DFT results

Compound, Case, Method, Remark, Result
isolated system of one neutral cobalt atom and one neutral germanium atom, "ΔE = E_pair − ΣE_atom, lowest electronic state identified", scalar-relativistic Hartree-Fock, not checked against measurements, potential energy of interaction with the atoms 0.6 Å apart 745.2 eV; potential energy of interaction with the atoms 0.7 Å apart 443.7 eV; potential energy of interaction with the atoms 0.8 Å apart 269.0 eV; potential energy of interaction with the atoms 0.9 Å apart 163.7 eV; potential energy of interaction with the atoms 1 Å apart 101.6 eV; potential energy of interaction with the atoms 1.1 Å apart 63.98 eV
isolated system of one neutral bromine atom and one neutral strontium atom, "ΔE = E_pair − ΣE_atom, lowest electronic state identified", scalar-relativistic r2SCAN, not checked against measurements, potential energy of interaction with the atoms 0.3 Å apart 8475.6 eV; potential energy of interaction with the atoms 0.35 Å apart 5730.9 eV; potential energy of interaction with the atoms 0.4 Å apart 3965.9 eV; potential energy of interaction with the atoms 0.45 Å apart 2852.6 eV; potential energy of interaction with the atoms 0.5 Å apart 2128.0 eV; potential energy of interaction with the atoms 0.6 Å apart 1150.4 eV
an isolated pair of neutral V and Y atoms, "lowest electronic state found, relative to the separate atoms", scalar-relativistic r2SCAN, not checked against measurements, potential energy of interaction with the atoms 0.25 Å apart 9367.9 eV; potential energy of interaction with the atoms 0.3 Å apart 6200.0 eV; potential energy of interaction with the atoms 0.35 Å apart 4211.3 eV; potential energy of interaction with the atoms 0.4 Å apart 2893.5 eV; potential energy of interaction with the atoms 0.45 Å apart 2065.4 eV; potential energy of interaction with the atoms 0.5 Å apart 1520.2 eV
isolated system of one neutral phosphorus atom and one neutral scandium atom, "ΔE = E_pair − ΣE_atom, lowest electronic state identified", scalar-relativistic r2SCAN, not checked against measurements, potential energy of interaction with the atoms 1.6 Å apart 3.292 eV; potential energy of interaction with the atoms 1.8 Å apart -1.087 eV; potential energy of interaction with the atoms 2 Å apart -2.838 eV
isolated system of one neutral scandium atom and one neutral hafnium atom, "ΔE = E_pair − ΣE_atom, lowest electronic state identified", scalar-relativistic Hartree-Fock, not checked against measurements, potential energy of interaction with the atoms 0.7 Å apart 617.8 eV; potential energy of interaction with the atoms 0.8 Å apart 368.6 eV; potential energy of interaction with the atoms 0.9 Å apart 226.2 eV
isolated system of one neutral titanium atom and one neutral platinum atom, "ΔE = E_pair − ΣE_atom, lowest electronic state identified", scalar-relativistic ωB97M-V, "not checked against measurements; lacks spin-orbit coupling, which matters here", potential energy of interaction with the atoms 1.6 Å apart 3.537 eV; potential energy of interaction with the atoms 1.8 Å apart -1.498 eV; potential energy of interaction with the atoms 2 Å apart -3.079 eV
an isolated pair of neutral Mn and Os atoms, "lowest electronic state found, relative to the separate atoms", scalar-relativistic r2SCAN, "not checked against measurements; lacks spin-orbit coupling, which matters here", potential energy of interaction with the atoms 1.6 Å apart 2.189 eV; potential energy of interaction with the atoms 1.8 Å apart -0.557 eV; potential energy of interaction with the atoms 2 Å apart -1.623 eV
isolated system of one neutral boron atom and one neutral vanadium atom, "ΔE = E_pair − ΣE_atom, lowest electronic state identified", scalar-relativistic MP2, not checked against measurements, potential energy of interaction with the atoms 0.8 Å apart 53.29 eV; potential energy of interaction with the atoms 1 Å apart 16.82 eV; potential energy of interaction with the atoms 1.1 Å apart 9.047 eV; potential energy of interaction with the atoms 1.2 Å apart 4.405 eV; potential energy of interaction with the atoms 1.3 Å apart 1.307 eV; potential energy of interaction with the atoms 1.4 Å apart -0.586 eV
isolated system of one neutral boron atom and one neutral lead atom, "ΔE = E_pair − ΣE_atom, lowest electronic state identified", scalar-relativistic PBE0, not checked against measurements, potential energy of interaction with the atoms 0.5 Å apart 692.7 eV; potential energy of interaction with the atoms 0.6 Å apart 398.3 eV; potential energy of interaction with the atoms 0.7 Å apart 234.6 eV
isolated system of one neutral strontium atom and one neutral molybdenum atom, "ΔE = E_pair − ΣE_atom, lowest electronic state identified", scalar-relativistic LDA, not checked against measurements, potential energy of interaction with the atoms 0.3 Å apart 9779.8 eV; potential energy of interaction with the atoms 0.4 Å apart 4639.6 eV; potential energy of interaction with the atoms 0.45 Å apart 3322.8 eV; potential energy of interaction with the atoms 0.5 Å apart 2369.5 eV; potential energy of interaction with the atoms 0.6 Å apart 1302.0 eV; potential energy of interaction with the atoms 0.7 Å apart 779.8 eV
an isolated pair of neutral Si and Zn atoms, "lowest electronic state found, relative to the separate atoms", scalar-relativistic CCSD(T), not checked against measurements, potential energy of interaction with the atoms 1.1 Å apart 40.13 eV; potential energy of interaction with the atoms 1.2 Å apart 26.72 eV; potential energy of interaction with the atoms 1.3 Å apart 17.90 eV; potential energy of interaction with the atoms 1.4 Å apart 11.87 eV; potential energy of interaction with the atoms 1.5 Å apart 7.697 eV; potential energy of interaction with the atoms 1.6 Å apart 4.793 eV
an isolated pair of neutral Rb and Ta atoms, "lowest electronic state found, relative to the separate atoms", scalar-relativistic MP2, not checked against measurements, potential energy of interaction with the atoms 0.6 Å apart 1659.3 eV; potential energy of interaction with the atoms 0.7 Å apart 934.9 eV; potential energy of interaction with the atoms 0.8 Å apart 561.8 eV; potential energy of interaction with the atoms 0.9 Å apart 349.8 eV; potential energy of interaction with the atoms 1 Å apart 222.7 eV
isolated system of one neutral lithium atom and one neutral beryllium atom, "ΔE = E_pair − ΣE_atom, lowest electronic state identified", scalar-relativistic Hartree-Fock, not checked against measurements, potential energy of interaction with the atoms 0.25 Å apart 263.8 eV; potential energy of interaction with the atoms 0.3 Å apart 187.1 eV; potential energy of interaction with the atoms 0.35 Å apart 135.4 eV; potential energy of interaction with the atoms 0.4 Å apart 99.52 eV; potential energy of interaction with the atoms 0.45 Å apart 74.21 eV; potential energy of interaction with the atoms 0.5 Å apart 56.16 eV
an isolated pair of neutral V and Mn atoms, "lowest electronic state found, relative to the separate atoms", scalar-relativistic Hartree-Fock, not checked against measurements, potential energy of interaction with the atoms 1.1 Å apart 37.81 eV; potential energy of interaction with the atoms 1.2 Å apart 25.49 eV; potential energy of interaction with the atoms 1.3 Å apart 17.90 eV; potential energy of interaction with the atoms 1.4 Å apart 13.11 eV; potential energy of interaction with the atoms 1.5 Å apart 9.938 eV; potential energy of interaction with the atoms 1.6 Å apart 7.718 eV
an isolated pair of neutral Mg and Br atoms, "lowest electronic state found, relative to the separate atoms", scalar-relativistic Hartree-Fock, not checked against measurements, potential energy of interaction with the atoms 1.2 Å apart 37.36 eV; potential energy of interaction with the atoms 1.3 Å apart 25.70 eV; potential energy of interaction with the atoms 1.4 Å apart 17.09 eV; potential energy of interaction with the atoms 1.5 Å apart 10.80 eV; potential energy of interaction with the atoms 1.6 Å apart 6.297 eV; potential energy of interaction with the atoms 1.8 Å apart 0.971 eV
isolated system of one neutral neon atom and one neutral aluminum atom, "ΔE = E_pair − ΣE_atom, lowest electronic state identified", scalar-relativistic Hartree-Fock, not checked against measurements, potential energy of interaction with the atoms 1.5 Å apart 3.662 eV; potential energy of interaction with the atoms 1.6 Å apart 2.681 eV; potential energy of interaction with the atoms 1.8 Å apart 1.570 eV; potential energy of interaction with the atoms 2 Å apart 0.975 eV; potential energy of interaction with the atoms 2.2 Å apart 0.608 eV; potential energy of interaction with the atoms 2.4 Å apart 0.373 eV
isolated system of one neutral carbon atom and one neutral sodium atom, "ΔE = E_pair − ΣE_atom, lowest electronic state identified", scalar-relativistic MP2, not checked against measurements, potential energy of interaction with the atoms 1.3 Å apart 6.693 eV; potential energy of interaction with the atoms 1.4 Å apart 4.433 eV; potential energy of interaction with the atoms 1.5 Å apart 2.294 eV; potential energy of interaction with the atoms 1.6 Å apart 0.737 eV; potential energy of interaction with the atoms 1.8 Å apart -1.069 eV; potential energy of interaction with the atoms 2 Å apart -1.806 eV
an isolated pair of neutral Ru and Xe atoms, "lowest electronic state found, relative to the separate atoms", scalar-relativistic LDA, not checked against measurements, potential energy of interaction with the atoms 1.4 Å apart 47.78 eV; potential energy of interaction with the atoms 1.5 Å apart 30.84 eV; potential energy of interaction with the atoms 1.6 Å apart 19.81 eV; potential energy of interaction with the atoms 1.8 Å apart 7.682 eV; potential energy of interaction with the atoms 2 Å apart 2.395 eV; potential energy of interaction with the atoms 2.2 Å apart 0.258 eV
isolated system of one neutral scandium atom and one neutral bromine atom, "ΔE = E_pair − ΣE_atom, lowest electronic state identified", scalar-relativistic MP2, not checked against measurements, potential energy of interaction with the atoms 2.2 Å apart -3.889 eV
isolated system of one neutral hydrogen atom and one neutral bismuth atom, "ΔE = E_pair − ΣE_atom, lowest electronic state identified", scalar-relativistic ωB97M-V, not checked against measurements, potential energy of interaction with the atoms 0.07 Å apart 8885.8 eV; potential energy of interaction with the atoms 0.1 Å apart 5054.5 eV; potential energy of interaction with the atoms 0.125 Å apart 3444.4 eV; potential energy of interaction with the atoms 0.15 Å apart 2452.3 eV; potential energy of interaction with the atoms 0.2 Å apart 1369.6 eV; potential energy of interaction with the atoms 0.25 Å apart 851.3 eV
isolated system of one neutral boron atom and one neutral xenon atom, "ΔE = E_pair − ΣE_atom, lowest electronic state identified", scalar-relativistic CCSD(T), not checked against measurements, potential energy of interaction with the atoms 0.15 Å apart 8903.6 eV; potential energy of interaction with the atoms 0.25 Å apart 3251.9 eV; potential energy of interaction with the atoms 0.3 Å apart 2148.0 eV; potential energy of interaction with the atoms 0.35 Å apart 1497.6 eV; potential energy of interaction with the atoms 0.4 Å apart 1090.2 eV; potential energy of interaction with the atoms 0.45 Å apart 815.5 eV
isolated system of one neutral tellurium atom and one neutral tungsten atom, "ΔE = E_pair − ΣE_atom, lowest electronic state identified", scalar-relativistic ωB97M-V, "not checked against measurements; lacks spin-orbit coupling, which matters here", potential energy of interaction with the atoms 1.1 Å apart 195.3 eV; potential energy of interaction with the atoms 1.2 Å apart 128.3 eV; potential energy of interaction with the atoms 1.3 Å apart 85.26 eV; potential energy of interaction with the atoms 1.4 Å apart 57.15 eV; potential energy of interaction with the atoms 1.5 Å apart 37.45 eV; potential energy of interaction with the atoms 1.6 Å apart 23.29 eV
isolated system of one neutral sulfur atom and one neutral tellurium atom, "ΔE = E_pair − ΣE_atom, lowest electronic state identified", scalar-relativistic PBE0, not checked against measurements, potential energy of interaction with the atoms 0.25 Å apart 8730.4 eV; potential energy of interaction with the atoms 0.3 Å apart 5831.1 eV; potential energy of interaction with the atoms 0.35 Å apart 3983.4 eV; potential energy of interaction with the atoms 0.45 Å apart 2028.6 eV; potential energy of interaction with the atoms 0.5 Å apart 1516.3 eV; potential energy of interaction with the atoms 0.6 Å apart 902.8 eV
isolated system of one neutral iron atom and one neutral bismuth atom, "ΔE = E_pair − ΣE_atom, lowest electronic state identified", scalar-relativistic r2SCAN, "not checked against measurements; lacks spin-orbit coupling, which matters here", potential energy of interaction with the atoms 1.6 Å apart 14.12 eV; potential energy of interaction with the atoms 1.8 Å apart 4.654 eV; potential energy of interaction with the atoms 2 Å apart 0.549 eV; potential energy of interaction with the atoms 2.2 Å apart -1.145 eV; potential energy of interaction with the atoms 2.4 Å apart -1.623 eV